MgNiIn [No. 62]
functional: PBEsol
Θ_D (elastic): 291.3 K

Cd4SeS3 [Amm2]
functional: Stillinger-Weber (force field)
Θ_D (elastic): 272.7 K

Mg3Hf2ZrN6 [No. 12]
functional: r2SCAN
Θ_D (elastic): 642.8 K

PdPt5Ge3 [No. 38]
functional: PET-OMat-S (machine-learned potential)
Θ_D (elastic): 174.6 K

beta-LaYbS3
functional: PBEsol
Θ_D (elastic): 298.6 K

oP10-CrB4
functional: HSE06
Θ_D (elastic): 1386 K

ScIn2AlGaN5 [Cm]
functional: r2SCAN
Θ_D (elastic): 492.4 K

Y4BS3 [Cmmm]
functional: PET-OMat-S (machine-learned potential)
Θ_D (elastic): 423.5 K

Ta5Pt [Cmmm]
functional: PBEsol
Θ_D (elastic): 269.0 K

CuClI [P-1]
functional: PBEsol
Θ_D (elastic): 151.9 K

Sr2Pt2Al3 [No. 12]
functional: PBEsol
Θ_D (elastic): 284.0 K

ordered In0.25Al0.75As [No. 25]
functional: r2SCAN
Θ_D (elastic): 353.2 K

Cd2Ge2P3As [No. 5]
functional: PET-MAD-S 1.6 (machine-learned potential)
Θ_D (elastic): 305.9 K

Zr4TiSn3O16 [Pmm2]
functional: rigid-ion Morse (force field)
Θ_D (elastic): 641.5 K

CsRbAu2O2 [Immm]
functional: optB88-vdW
Θ_D (elastic): 157.4 K

Ca4Ag2AuBi [No. 166]
functional: PBEsol
Θ_D (elastic): 198.3 K